First-principles data

Ti3S4Se2 (P3m1), substitutional phosphorus on the selenium site (P_Se) (site 2 of 2), 1 in 8 by rVV10 => substitution energy 1.5 eV
CsCl-type FeSi, substitutional platinum on the iron site (Pt_Fe), 1 in 16 by r2SCAN => substitution energy 1.5 eV
YGe2NbO8 (I-4m2), substitutional antimony on the germanium site (Sb_Ge) (site 1 of 2), 1 in 6 by SOGGA => substitution energy 3.0 eV
SiTe2, Sn substituting for Si in a sheet, 1 in 8 by r2SCAN => substitution energy -0.1 eV
ordered Hg0.5Zn0.5S (P-4m2), substitutional indium on the mercury site (In_Hg), 1 in 8 by LDA (remark: doubtful: it includes the strain energy of another functional's geometry) => substitution energy 0.0 eV
Pd7Ag5 (Pmm2), substitutional platinum on the palladium site (Pt_Pd) (site 1 of 5), 1 in 21 by optPBE-vdW (remark: doubtful: it includes the strain energy of another functional's geometry) => substitution energy 0.1 eV
Mg2Zn5S7 (R3m), substitutional lithium on the magnesium site (Li_Mg) (site 2 of 2), 1 in 6 by PBEsol => substitution energy 1.9 eV
Sc7Co2Se2 (Imm2), V substituting for Sc (next to 3 Se), 1 in 21 by N12 (remark: doubtful: it includes the strain energy of another functional's geometry) => substitution energy 1.7 eV
TaTiMo2Al12 (Fmmm), substitutional gallium on the aluminum site (Ga_Al) (next to 8 Al and 4 Mo), 1 in 24 by PBEsol => substitution energy 0.2 eV
ScBiRu2O6 (R3), substitutional magnesium on the scandium site (Mg_Sc), 1 in 4 by BLYP (remark: doubtful: it includes the strain energy of another functional's geometry) => substitution energy 2.4 eV
Nb5Te4 (I4/m), Y substituting for Nb (7-fold site), 1 in 15 by r2SCAN (remark: doubtful: the cells may differ in a second way, such as a distortion that only some of them made, so their differences needn't come from the stated change) => substitution energy -2.0 eV
YZn6Ga2 (P4/mmm), substitutional calcium on the yttrium site (Ca_Y), 1 in 4 by r2SCAN+SOC (remark: doubtful: it includes the strain energy of another functional's geometry) => substitution energy 0.4 eV
antifluorite Mg2Ge (Fm-3m), substitutional bismuth on the magnesium site (Bi_Mg), 1 in 32 by optB88-vdW (remark: doubtful: it includes the strain energy of another functional's geometry) => substitution energy 2.0 eV
Sc2InN3 (P2/m), substitutional mercury on the indium site (Hg_In), 1 in 4 by r2SCAN+D3(BJ) => substitution energy 3.5 eV
WC-type HfS, substitutional bromine on the sulfur site (Br_S), 1 in 18 by r2SCAN+SOC (remark: doubtful: it includes the strain energy of another functional's geometry) => substitution energy 3.2 eV
Ga3VO7 (R3m), substitutional titanium on the gallium site (Ti_Ga), 1 in 9 by PBEsol => substitution energy -2.6 eV